Relaxed structures from a DFT study of a Mo vacancy near the interface of amorphous HfO2 on monolayer MoS2

They can include metastable forms and reference structures, such as a clean host or a free molecule. Learned potentials proposed many of the starting structures, and made any amorphous part.

A periodic cell (H8Hf46Mo15O96S32, charge +4), relaxed in r2SCAN+rVV10:
197
Lattice="12.6898 0 0 0 10.9897 0 0 0 19.6023" pbc="T T T"
S 8.401 1.236 1.52
S 11.549 1.22 1.473
S 0.507 3.946 1.482
S 9.961 3.954 1.51
S 2.112 6.688 1.53
S 11.58 6.696 1.473
S 0.523 9.44 1.493
S 10.003 9.461 1.517
S 3.679 3.951 1.601
S 6.799 3.989 1.592
S 5.253 6.649 1.649
S 8.363 6.707 1.557
S 3.726 9.339 1.556
S 6.817 9.473 1.552
S 2.05 1.175 1.662
S 4.965 1.08 2.163
Mo 0.412 0.294 3.042
Mo 11.587 3.051 3.038
Mo 0.474 5.771 3.046
Mo 11.605 8.534 3.039
Mo 6.99 0.262 3.144
Mo 10.002 0.309 3.067
Mo 8.383 3.042 3.107
Mo 2.036 3.093 3.143
Mo 9.988 5.797 3.053
Mo 2.076 8.493 3.122
Mo 5.209 8.496 3.09
Mo 8.41 8.536 3.101
Mo 5.263 3.207 3.205
Mo 3.637 5.785 3.172
Mo 6.846 5.805 3.193
S 5.046 1.05 4.263
S 2.072 1.215 4.559
S 11.582 1.243 4.598
S 10.016 3.972 4.613
S 11.583 6.688 4.577
S 3.56 9.403 4.649
S 10.038 9.443 4.608
S 0.469 9.463 4.621
S 8.478 1.247 4.694
S 0.428 3.974 4.652
S 1.997 6.677 4.667
S 5.213 6.739 4.74
S 8.465 6.728 4.691
S 6.841 9.448 4.684
S 3.605 3.979 4.779
S 6.869 3.985 4.765
O 2.011 1.235 6.063
H 8.778 9.924 6.726
H 11.005 8.123 6.782
O 11.551 10.741 7.107
H 8.734 3.531 7.152
O 11.851 7.953 7.211
O 11.658 2.589 7.322
O 8.822 10.677 7.323
H 6.023 5.531 7.406
Hf 10.318 1.204 7.493
O 6.565 6.34 7.479
O 3.198 6.645 7.568
O 5.015 4.038 7.821
O 8.609 2.883 7.866
O 4.052 9.922 7.856
O 1.674 9.961 7.892
O 1.014 4.942 7.958
O 4.902 1.252 8.113
Hf 3.206 4.765 8.234
Hf 2.799 0.722 8.261
O 2.389 2.808 8.283
O 10.865 4.958 8.412
Hf 12.302 6.275 8.361
Hf 12.468 9.65 8.464
Hf 6.332 2.74 8.633
Hf 2.969 8.323 8.563
O 7.267 8.987 8.552
Hf 0.322 3.067 8.686
Hf 5.777 10.377 8.741
O 0.928 7.794 8.977
O 7.26 0.8 9.18
O 0.661 1.109 9.188
Hf 6.918 7.016 9.267
O 10.254 0.686 9.376
O 8.889 6.429 9.442
O 10.493 8.834 9.442
Hf 8.876 10.005 9.422
O 4.946 7.913 9.476
O 7.203 4.505 9.576
Hf 9.347 4.411 9.67
O 2.925 0.319 10.219
O 3.405 5.242 10.17
O 11.072 3.176 10.381
O 12.04 6.472 10.379
O 5.712 2.597 10.503
O 0.822 3.735 10.542
O 0.209 9.825 10.46
O 2.759 8.285 10.671
O 5.566 10.604 10.672
O 8.429 2.74 10.92
O 8.234 8.538 10.874
Hf 9.971 7.329 10.978
O 6.181 6.255 11.124
Hf 0.96 0.631 11.193
Hf 4.284 6.955 11.245
Hf 0.619 7.986 11.171
Hf 10.127 1.609 11.258
O 8.672 10.985 11.261
Hf 6.886 1.105 11.373
O 10.082 5.289 11.399
Hf 6.553 4.216 11.6
Hf 2.586 4.028 11.721
Hf 12.052 4.683 11.723
Hf 3.818 10.266 11.785
O 1.283 5.594 12.039
O 11.426 8.23 12.106
O 11.862 0.873 12.19
O 1.826 2.19 12.322
O 4.65 4.249 12.394
O 4.91 8.614 12.395
O 1.892 10.351 12.469
Hf 8.07 9.349 12.765
O 4.398 0.682 12.943
O 6.706 2.468 12.98
O 7.954 4.75 13.024
O 9.095 7.43 13.004
O 1.296 7.984 13.028
O 6.918 10.917 13.121
O 9.611 1.772 13.233
O 3.532 6.57 13.159
O 12.173 3.596 13.391
O 9.772 9.893 13.503
O 11.988 6.187 13.688
O 2.515 4.151 13.77
Hf 10.961 0.444 14.14
Hf 1.552 6.186 14.065
Hf 10.868 8.008 14.081
Hf 1.16 2.594 14.264
Hf 8.352 3.086 14.261
O 5.811 6.023 14.256
Hf 4.812 7.822 14.295
Hf 5.696 0.964 14.41
Hf 7.854 6.351 14.402
O 6.973 8.384 14.351
Hf 1.41 9.543 14.383
Hf 4.431 4.559 14.514
O 12.058 9.684 14.516
O 1.571 0.585 14.758
O 3.351 9.153 14.851
O 4.564 2.551 15.142
Hf 11.367 4.846 15.234
O 9.798 6.24 15.157
O 12.261 1.778 15.39
O 10.006 3.313 15.448
O 0.723 4.635 15.411
O 1.102 7.643 15.401
O 7.319 1.858 15.499
O 7.627 4.588 15.517
O 3.214 5.921 15.529
O 5.515 10.409 15.661
O 9.979 0.605 15.827
O 9.749 8.784 15.884
O 2.062 2.655 16.191
O 5.056 7.906 16.337
O 11.779 6.598 16.469
O 7.654 7.014 16.48
O 5.078 4.544 16.638
Hf 6.87 8.98 16.558
O 1.448 9.725 16.7
Hf 1.092 0.753 16.799
Hf 3.698 9.564 16.861
Hf 11.026 2.136 17.068
Hf 4.043 2.51 17.132
Hf 9.957 7.178 17.124
O 11.606 4.13 17.223
O 7.88 10.597 17.175
Hf 7.004 5.138 17.32
Hf 0.608 7.801 17.292
O 3.158 0.584 17.358
Hf 1.005 4.049 17.371
Hf 10.054 10.238 17.375
O 11.862 0.173 17.455
Hf 7.55 1.621 17.467
Hf 3.582 6.039 17.487
O 2.885 7.968 17.843
O 1.406 5.995 17.921
O 5.624 1.636 17.982
O 11.404 8.528 17.974
O 0.333 2.257 18.082
O 3.046 4.056 18.116
O 9.537 1.34 18.227
O 7.627 3.502 18.156
O 8.978 5.709 18.238
O 5.473 9.496 18.164
O 8.76 8.586 18.292
H 9.372 4.884 18.548
O 5.483 6.232 18.496
H 5.671 10.379 18.514
H 5.637 7.149 18.764
H 8.651 8.368 19.222

A periodic cell (H8Hf46Mo15O96S32, charge +3, net moment 1 μB), relaxed in r2SCAN+rVV10:
197
Lattice="12.6898 0 0 0 10.9897 0 0 0 19.6023" pbc="T T T"
S 11.768 1.223 1.447
S 0.749 9.443 1.426
S 0.715 3.973 1.454
S 10.183 3.955 1.514
S 2.338 6.631 1.492
S 11.811 6.7 1.454
S 10.215 9.473 1.524
S 8.603 1.223 1.598
S 2.291 1.255 1.596
S 3.947 3.945 1.562
S 7.044 3.978 1.608
S 8.611 6.735 1.571
S 3.904 9.325 1.559
S 5.502 6.739 1.673
S 7.019 9.493 1.669
S 5.107 0.963 2.401
Mo 0.67 0.311 2.985
Mo 11.826 3.046 3.02
Mo 0.707 5.782 3.025
Mo 2.328 8.478 2.999
Mo 11.846 8.535 3.01
Mo 10.262 0.313 3.089
Mo 2.272 3.094 3.061
Mo 8.633 3.052 3.14
Mo 3.885 5.772 3.134
Mo 10.238 5.805 3.054
Mo 8.66 8.544 3.141
Mo 5.508 3.192 3.225
Mo 7.1 5.8 3.187
Mo 7.218 0.266 3.257
Mo 5.456 8.496 3.263
S 2.378 1.107 4.499
S 5.322 1.141 4.457
S 0.745 9.469 4.547
S 11.886 1.24 4.578
S 0.689 3.96 4.608
S 10.284 3.984 4.617
S 2.254 6.708 4.62
S 11.84 6.706 4.567
S 10.315 9.445 4.615
S 3.823 3.972 4.726
S 5.473 6.644 4.744
S 8.72 6.713 4.7
S 3.874 9.372 4.659
S 8.78 1.266 4.755
S 7.112 3.997 4.781
S 7.121 9.432 4.787
O 2.193 1.167 6.008
H 10.916 8.166 6.762
H 8.298 10.004 6.784
H 8.611 3.52 7.146
O 11.538 10.786 7.093
O 11.744 7.978 7.219
O 11.552 2.598 7.324
O 8.843 10.579 7.328
Hf 10.237 1.186 7.438
H 5.941 5.526 7.452
O 6.468 6.344 7.529
O 3.14 6.652 7.61
O 4.936 4.03 7.848
O 3.971 9.925 7.831
O 8.512 2.89 7.878
O 1.595 9.968 7.901
O 0.929 4.96 7.97
O 4.826 1.243 8.142
Hf 2.725 0.735 8.213
O 2.293 2.816 8.25
Hf 3.125 4.766 8.242
Hf 12.21 6.292 8.349
O 10.784 4.967 8.413
O 7.186 9.003 8.532
Hf 12.386 9.663 8.457
Hf 6.256 2.727 8.641
Hf 2.881 8.346 8.563
Hf 0.225 3.077 8.677
Hf 5.666 10.35 8.786
O 0.839 7.804 8.97
O 7.178 0.772 9.173
O 0.585 1.124 9.181
O 10.17 0.681 9.34
Hf 6.848 7.043 9.295
O 8.806 6.425 9.445
Hf 8.805 9.999 9.407
O 4.884 8.007 9.505
O 10.421 8.826 9.465
O 7.126 4.498 9.596
Hf 9.265 4.401 9.662
O 2.855 0.311 10.202
O 3.332 5.244 10.179
O 11.008 3.171 10.363
O 11.961 6.474 10.375
O 5.646 2.587 10.513
O 0.754 3.731 10.538
O 0.129 9.836 10.456
O 2.665 8.284 10.664
O 5.5 10.62 10.716
O 8.369 2.722 10.902
O 8.137 8.525 10.864
Hf 9.895 7.323 10.977
O 6.082 6.262 11.119
Hf 0.896 0.64 11.174
Hf 10.07 1.594 11.231
Hf 4.191 6.979 11.242
Hf 0.53 7.997 11.164
O 8.614 10.971 11.257
Hf 6.841 1.108 11.372
O 10.009 5.279 11.392
Hf 6.466 4.218 11.602
Hf 2.51 4.032 11.725
Hf 11.979 4.678 11.713
Hf 3.736 10.283 11.791
O 1.201 5.592 12.04
O 11.346 8.23 12.108
O 11.794 0.876 12.177
O 1.759 2.191 12.32
O 4.571 4.23 12.401
O 4.815 8.623 12.403
O 1.808 10.352 12.463
Hf 7.991 9.346 12.758
O 4.299 0.68 12.974
O 6.637 2.469 12.975
O 7.879 4.753 13.012
O 9.017 7.429 12.998
O 1.217 7.984 13.02
O 3.452 6.565 13.142
O 6.849 10.921 13.121
O 9.539 1.773 13.21
O 12.102 3.597 13.382
O 9.691 9.89 13.5
O 11.911 6.189 13.69
O 2.437 4.153 13.773
Hf 10.881 0.448 14.131
Hf 1.47 6.187 14.063
Hf 10.79 8.009 14.083
O 5.732 6.018 14.244
Hf 1.085 2.591 14.26
Hf 8.282 3.088 14.25
Hf 4.726 7.813 14.297
O 6.891 8.379 14.341
Hf 5.623 0.961 14.411
Hf 7.776 6.352 14.398
Hf 1.331 9.544 14.378
Hf 4.353 4.555 14.517
O 11.98 9.688 14.505
O 1.497 0.583 14.753
O 3.268 9.146 14.851
O 4.492 2.549 15.141
Hf 11.291 4.847 15.235
O 9.72 6.241 15.153
O 12.184 1.778 15.379
O 9.932 3.312 15.435
O 0.646 4.636 15.41
O 1.014 7.645 15.395
O 7.254 1.856 15.485
O 7.547 4.59 15.503
O 3.144 5.938 15.519
O 5.437 10.402 15.653
O 9.904 0.602 15.814
O 9.68 8.779 15.878
O 1.986 2.654 16.183
O 4.976 7.902 16.333
O 11.701 6.591 16.471
O 7.578 7.018 16.48
O 4.999 4.544 16.626
Hf 6.787 8.978 16.558
O 1.372 9.724 16.693
Hf 1.016 0.752 16.794
Hf 3.621 9.562 16.86
Hf 10.953 2.131 17.062
Hf 3.968 2.507 17.13
Hf 9.885 7.181 17.127
O 11.529 4.124 17.217
O 7.81 10.586 17.157
Hf 6.928 5.134 17.313
Hf 0.533 7.801 17.292
O 11.791 0.171 17.444
O 3.082 0.582 17.35
Hf 0.929 4.046 17.371
Hf 9.986 10.238 17.371
Hf 7.482 1.613 17.453
Hf 3.502 6.04 17.488
O 2.804 7.969 17.834
O 1.329 5.994 17.913
O 5.555 1.633 17.955
O 11.338 8.529 17.963
O 0.261 2.255 18.071
O 7.566 3.495 18.116
O 2.968 4.054 18.105
O 9.466 1.327 18.213
O 8.898 5.704 18.224
O 5.403 9.488 18.156
O 8.714 8.595 18.309
O 5.393 6.201 18.493
H 5.6 10.356 18.538
H 9.293 4.888 18.555
H 5.554 7.089 18.838
H 8.64 8.38 19.244

A periodic cell (H8Hf46Mo15O96S32, charge +2, net moment 2 μB), relaxed in r2SCAN+rVV10:
197
Lattice="12.6898 0 0 0 10.9897 0 0 0 19.6023" pbc="T T T"
S 8.164 1.308 1.583
S 11.372 1.286 1.628
S 0.272 4.02 1.64
S 6.535 4.034 1.639
S 9.757 4.036 1.568
S 1.842 6.751 1.636
S 8.115 6.795 1.591
S 11.354 6.79 1.562
S 3.439 9.451 1.632
S 9.756 9.548 1.584
S 0.292 9.575 1.625
S 5.014 1.279 1.695
S 3.398 3.985 1.73
S 4.947 6.749 1.691
S 6.524 9.552 1.651
S 1.95 1.222 2.014
Mo 9.741 0.378 3.139
Mo 8.173 3.139 3.139
Mo 9.736 5.883 3.108
Mo 11.353 8.626 3.128
Mo 6.595 0.435 3.184
Mo 11.327 3.138 3.161
Mo 0.223 5.871 3.168
Mo 6.576 5.87 3.197
Mo 1.826 8.588 3.181
Mo 4.96 8.565 3.221
Mo 8.152 8.625 3.151
Mo 0.2 0.39 3.268
Mo 1.784 3.148 3.317
Mo 5.008 3.118 3.267
Mo 3.389 5.848 3.256
S 8.194 1.333 4.713
S 11.26 1.322 4.724
S 9.741 4.077 4.695
S 8.184 6.802 4.712
S 11.295 6.792 4.659
S 0.238 9.502 4.742
S 3.411 9.517 4.693
S 9.76 9.516 4.671
S 6.572 9.553 4.735
S 5.065 1.295 4.777
S 6.636 4.05 4.756
S 0.155 4.076 4.769
S 1.779 6.784 4.768
S 5.001 6.76 4.792
S 1.873 1.289 4.915
S 3.418 4.035 4.855
O 1.663 1.537 6.451
H 8.869 10.031 6.727
H 11.024 7.484 7.106
H 8.847 3.46 7.161
O 11.672 10.689 7.218
O 11.754 2.629 7.337
H 6.211 5.49 7.416
O 11.934 7.572 7.412
O 8.93 10.756 7.358
Hf 10.473 1.202 7.531
O 6.635 6.363 7.523
O 1.357 4.838 7.566
O 3.431 6.682 7.597
O 5.245 4 7.757
O 4.132 9.923 7.832
O 8.748 2.854 7.916
O 1.735 9.89 7.943
O 5.031 1.188 8.197
Hf 3.457 4.764 8.158
Hf 2.935 0.674 8.298
Hf 0.705 2.992 8.346
O 10.954 5.009 8.436
Hf 12.5 9.382 8.38
O 2.789 2.801 8.498
O 7.395 8.996 8.528
Hf 6.469 2.672 8.64
Hf 12.665 5.948 8.583
Hf 3.081 8.324 8.579
Hf 5.842 10.298 8.8
O 1.12 7.635 9.044
O 7.351 0.732 9.24
O 0.871 1.206 9.225
Hf 7.056 7.051 9.277
O 10.31 0.733 9.433
O 8.988 6.452 9.449
O 10.561 8.864 9.435
Hf 8.95 10.056 9.432
O 5.098 8.06 9.518
O 7.335 4.473 9.579
Hf 9.47 4.426 9.657
O 0.599 4.232 9.949
O 3.558 5.279 10.133
O 3.008 0.236 10.248
O 0.255 9.81 10.331
O 5.796 2.588 10.505
O 12.118 6.557 10.507
O 11.039 3.208 10.576
O 2.877 8.304 10.703
O 5.619 10.61 10.732
O 8.308 8.547 10.877
O 8.441 2.702 10.983
Hf 10.085 7.372 10.972
Hf 0.996 0.578 11.14
O 6.289 6.241 11.098
Hf 4.41 6.982 11.229
Hf 0.709 8.056 11.187
Hf 10.175 1.597 11.318
O 8.731 10.964 11.316
Hf 6.955 1.093 11.404
O 10.147 5.353 11.406
Hf 6.695 4.192 11.577
Hf 2.804 4.034 11.669
Hf 12.088 4.685 11.667
Hf 3.888 10.231 11.826
O 1.393 5.423 12.031
O 1.726 2.341 12.064
O 11.506 8.324 12.14
O 11.931 0.824 12.201
O 4.764 4.212 12.375
O 5.024 8.596 12.424
O 1.901 10.28 12.426
Hf 8.139 9.332 12.778
O 4.391 0.653 13.024
O 6.754 2.446 13.021
O 8.061 4.718 13.033
O 9.172 7.426 13.009
O 1.397 7.92 13.022
O 3.617 6.525 13.091
O 6.957 10.885 13.143
O 9.681 1.732 13.293
O 12.203 3.594 13.381
O 9.826 9.878 13.544
O 2.664 4.051 13.739
O 12.071 6.182 13.657
Hf 1.653 6.128 14.031
Hf 10.942 7.982 14.092
Hf 11.046 0.403 14.158
Hf 1.197 2.602 14.189
O 5.901 5.985 14.209
Hf 8.418 3.055 14.29
Hf 4.884 7.763 14.301
Hf 5.767 0.923 14.438
Hf 7.938 6.327 14.404
O 7.041 8.35 14.369
Hf 1.484 9.503 14.372
Hf 4.55 4.505 14.515
O 12.139 9.641 14.549
O 1.606 0.58 14.663
O 3.44 9.141 14.811
O 4.665 2.524 15.159
Hf 11.445 4.818 15.197
O 9.875 6.202 15.152
O 0.818 4.601 15.347
O 12.334 1.79 15.373
O 1.229 7.595 15.376
O 7.4 1.815 15.522
O 10.071 3.301 15.468
O 7.683 4.566 15.516
O 3.329 5.903 15.473
O 5.585 10.366 15.684
O 10.065 0.583 15.834
O 9.823 8.75 15.89
O 2.134 2.63 16.126
O 5.119 7.854 16.332
O 11.87 6.602 16.408
O 7.734 6.979 16.482
O 5.167 4.543 16.619
Hf 6.951 8.937 16.584
O 1.534 9.715 16.636
Hf 1.161 0.751 16.74
Hf 3.782 9.549 16.838
Hf 11.105 2.122 17.069
Hf 4.116 2.481 17.128
Hf 10.055 7.154 17.128
O 11.709 4.126 17.183
O 7.963 10.557 17.163
O 3.226 0.566 17.314
Hf 1.1 4.022 17.325
Hf 7.097 5.109 17.341
Hf 0.702 7.78 17.258
O 11.961 0.153 17.421
Hf 10.145 10.22 17.384
Hf 7.637 1.583 17.495
Hf 3.68 6.033 17.459
O 2.952 7.955 17.805
O 5.7 1.622 17.939
O 1.499 5.973 17.856
O 0.428 2.243 18.041
O 11.499 8.501 17.957
O 7.74 3.468 18.131
O 3.126 4.043 18.067
O 9.636 1.292 18.224
O 9.058 5.697 18.243
O 5.538 9.431 18.16
O 8.85 8.556 18.287
O 5.561 6.166 18.505
H 9.441 4.9 18.632
H 5.739 10.27 18.601
H 5.719 7.023 18.924
H 8.746 8.358 19.224

A periodic cell (H8Hf46Mo15O96S32), relaxed in r2SCAN+rVV10:
197
Lattice="12.6898 0 0 0 10.9897 0 0 0 19.6023" pbc="T T T"
S 8.23 1.424 1.615
S 9.825 4.136 1.585
S 8.162 6.911 1.596
S 11.418 6.879 1.56
S 3.47 9.437 1.556
S 0.355 9.682 1.617
S 9.795 9.661 1.568
S 11.462 1.385 1.65
S 0.366 4.078 1.679
S 6.588 4.121 1.697
S 1.894 6.803 1.651
S 5.007 6.824 1.722
S 6.529 9.709 1.684
S 5.067 1.391 1.803
S 3.472 4.048 1.793
S 2.093 1.271 2.14
Mo 9.817 0.482 3.143
Mo 9.793 5.993 3.108
Mo 8.192 8.747 3.144
Mo 11.404 8.731 3.108
Mo 6.657 0.597 3.236
Mo 11.393 3.235 3.182
Mo 8.257 3.25 3.176
Mo 0.279 5.947 3.179
Mo 6.652 5.973 3.218
Mo 1.87 8.667 3.157
Mo 4.956 8.664 3.218
Mo 0.282 0.481 3.3
Mo 3.442 5.922 3.284
Mo 1.871 3.225 3.39
Mo 5.074 3.247 3.368
S 11.348 6.904 4.642
S 8.309 1.444 4.745
S 11.33 1.411 4.739
S 9.818 4.2 4.714
S 8.247 6.935 4.713
S 0.3 9.569 4.729
S 3.452 9.564 4.705
S 9.814 9.615 4.656
S 6.586 9.674 4.73
S 0.206 4.17 4.795
S 6.737 4.187 4.8
S 1.82 6.88 4.764
S 5.062 6.861 4.791
S 5.245 1.479 4.928
S 3.481 4.154 4.933
S 1.95 1.365 4.979
O 1.704 1.635 6.563
H 8.685 10.038 6.704
H 11.133 7.465 6.944
H 8.787 3.443 7.132
O 11.67 10.699 7.233
O 11.7 2.638 7.408
H 6.204 5.474 7.388
O 11.974 7.557 7.41
O 8.914 10.707 7.357
Hf 10.434 1.188 7.46
O 6.613 6.346 7.538
O 1.364 4.808 7.574
O 3.429 6.673 7.617
O 5.241 3.98 7.758
O 8.712 2.864 7.911
O 4.113 9.914 7.855
O 1.723 9.877 7.956
Hf 3.451 4.746 8.132
O 5.005 1.173 8.221
Hf 2.929 0.676 8.292
Hf 0.715 2.95 8.306
O 10.932 5.027 8.434
Hf 12.494 9.37 8.359
O 7.371 8.976 8.527
Hf 6.452 2.652 8.618
Hf 12.664 5.92 8.579
Hf 3.068 8.311 8.582
O 2.809 2.812 8.669
Hf 5.824 10.284 8.798
O 1.116 7.606 9.062
O 7.329 0.711 9.233
O 0.85 1.183 9.227
Hf 7.033 7.038 9.278
O 10.253 0.733 9.387
O 8.961 6.431 9.447
O 10.547 8.842 9.432
Hf 8.939 10.035 9.409
O 5.082 8.042 9.531
Hf 9.453 4.408 9.63
O 7.316 4.453 9.581
O 0.573 4.2 9.935
O 3.535 5.29 10.119
O 2.982 0.21 10.254
O 0.23 9.784 10.321
O 5.785 2.565 10.495
O 12.103 6.535 10.502
O 11.008 3.19 10.566
O 2.866 8.288 10.714
O 5.599 10.592 10.732
O 8.289 8.521 10.87
O 8.418 2.673 10.976
Hf 10.068 7.35 10.956
Hf 0.98 0.549 11.126
O 6.274 6.221 11.102
Hf 4.39 6.945 11.229
Hf 0.693 8.037 11.177
Hf 10.153 1.567 11.284
O 8.713 10.934 11.302
Hf 6.941 1.072 11.391
O 10.128 5.333 11.391
Hf 2.769 3.996 11.603
Hf 6.673 4.167 11.562
Hf 12.066 4.659 11.644
Hf 3.862 10.192 11.813
O 1.378 5.394 12.011
O 1.695 2.305 12.051
O 11.487 8.298 12.132
O 11.902 0.794 12.177
O 4.726 4.201 12.332
O 5.018 8.573 12.42
O 1.873 10.238 12.419
Hf 8.114 9.301 12.767
O 4.359 0.598 13.036
O 6.721 2.422 13.012
O 8.045 4.686 13.02
O 9.153 7.395 12.998
O 1.374 7.883 13.016
O 3.601 6.514 13.101
O 6.943 10.862 13.134
O 9.657 1.701 13.269
O 12.184 3.568 13.36
O 9.802 9.846 13.53
O 2.64 4.017 13.696
O 12.051 6.153 13.652
Hf 1.635 6.091 14.017
Hf 11.024 0.375 14.134
Hf 10.919 7.951 14.081
Hf 1.177 2.575 14.165
O 5.881 5.955 14.188
Hf 8.393 3.02 14.275
Hf 4.88 7.746 14.295
Hf 5.744 0.879 14.435
Hf 7.918 6.291 14.394
O 7.029 8.312 14.363
Hf 1.462 9.465 14.364
Hf 4.519 4.476 14.486
O 12.118 9.613 14.527
O 1.583 0.545 14.643
O 3.414 9.097 14.812
O 4.64 2.49 15.127
O 9.858 6.169 15.141
Hf 11.425 4.782 15.185
O 12.31 1.758 15.346
O 0.797 4.562 15.329
O 10.05 3.266 15.445
O 1.192 7.556 15.367
O 7.383 1.774 15.509
O 7.663 4.53 15.498
O 3.29 5.843 15.467
O 5.565 10.308 15.667
O 10.047 0.544 15.812
O 9.815 8.707 15.873
O 2.113 2.596 16.099
O 5.096 7.802 16.326
O 11.85 6.546 16.421
O 7.717 6.935 16.471
O 5.15 4.506 16.574
Hf 6.925 8.884 16.612
O 1.51 9.68 16.623
Hf 1.144 0.716 16.717
Hf 3.761 9.51 16.84
Hf 11.086 2.079 17.051
Hf 4.096 2.453 17.1
Hf 10.037 7.119 17.122
O 7.948 10.514 17.123
O 11.69 4.079 17.163
O 3.208 0.532 17.28
Hf 1.082 3.983 17.311
Hf 7.082 5.061 17.336
Hf 0.685 7.739 17.255
O 11.944 0.115 17.389
Hf 10.128 10.184 17.375
Hf 7.614 1.533 17.485
Hf 3.662 5.991 17.452
O 1.479 5.929 17.841
O 2.916 7.91 17.767
O 5.678 1.596 17.893
O 11.477 8.472 17.933
O 0.411 2.2 18.012
O 3.104 4.001 18.04
O 7.75 3.419 18.088
O 9.622 1.236 18.197
O 9.031 5.665 18.232
O 5.511 9.381 18.15
O 8.824 8.526 18.271
O 5.528 6.037 18.496
H 9.41 4.91 18.7
H 5.702 10.148 18.706
H 5.634 6.641 19.247
H 8.712 8.33 19.209
